Computed values

HfTiSi$_4$ (hafnium titanium silicide) (Amm2, #38), neutral point defect v$_\text{Si}$ (site 1 of 4), cell size N$_{atoms}$ = 30; DFT-PBE; average outward displacement of the defect's nearest neighbors: -0.043 Å; max. displacement of host atoms: 0.264 Å